Calculated properties

When CaB₂VO₆ in #2 is calculated with DFT (r2SCAN), the maximum spin magnetic moment on a single atom is 1.010 μB.